Formula	Symmetry	Case	Theory	Remark	Surface formation energy [J m-2]
B8 MnO(11-24)	-	-	r²SCAN+U	-	1.07
NaCuTe(100)	F-43m	another cut of the same face	r²SCAN+rVV10	may be polar	0.94
Fe3CrC2O4F12(110)	Cm	-	r²SCAN+rVV10	may be polar	0.63
alpha-MnTe(10-10)	P6_3/mmc	-	r²SCAN+rVV10	-	0.61
Pb2HfO4(100)	Pbam	-	r²SCAN+rVV10	-	0.58
Cd3Se2S(010)	Cc	-	r²SCAN+rVV10	-	0.52
LuNi7O12(310)	Im-3	-	r²SCAN	-	1.72
NaFe4N4(10-10)	P-3m1	-	r²SCAN	-	1.21
B20 CoSi	P213	(100) surface, no spin	GGA-PBEsol	-	2.26
VCrAl(10-11)	P-3m1	-	r²SCAN	-	2.18
CoIr(10-10)	P6_3/mmc	-	r²SCAN	-	2.35
Mn3FeTiN4	Cmm2	(021) surface	r²SCAN	perhaps lowered by a distortion	0.99
Y2HgS4(103)	I-4m2	-	r²SCAN+rVV10	-	0.73
Na2OsVO6(22-1)	C2/m	-	r²SCAN	-	0.81
BiHg3Se3SBr(11-23)	P6_3mc	-	r²SCAN+rVV10	-	0.42
nickeline (NiAs)	P63/mmc	(10-10) surface, no spin	r²SCAN	-	0.90
Mn2NbGa	Fm-3m	(331) surface	r²SCAN+rVV10	-	2.13
K5BaNb6O18(100)	P4/mmm	-	r²SCAN	-	0.99
LiGaSn2P4	I-4	(101) surface	r²SCAN	may be polar	0.77
AlSi3C3N(10-14)	R3m	-	r²SCAN	may be polar	3.24
Zr2GaC	P63/mmc	(20-21) surface	r²SCAN	-	1.85
AcAgOSe(102)	P4/nmm	-	r²SCAN	-	0.62
Hf2ZrNi9(10-10)	P-3m1	non-spin-polarized	GGA-PBEsol	-	2.44
MnGeSb2(312)	I-42d	-	r²SCAN+rVV10	may be polar	0.67
Ta24Os5Au3	Im-3	(301) surface	r²SCAN	-	3.06
TiMnFeGa(311)	F-43m	-	r²SCAN+rVV10	-	2.31
Li2Pd(OH)6(10-10)	P-3	-	r²SCAN+rVV10	-	0.43
Ni2FeSbO6(10-14)	R3	-	r²SCAN	may be polar	1.46
SiS2(100)	P2_1/c	-	r²SCAN+rVV10	-	0.12
ordered AgThNTe0.5Se0.5(10-17)	R3m	-	r²SCAN	may be polar	0.59
Zr3NbNi2(331)	Fd-3m	non-spin-polarized	r²SCAN	-	2.10
PON	I212121	(101) surface	r²SCAN+rVV10	may be polar	2.18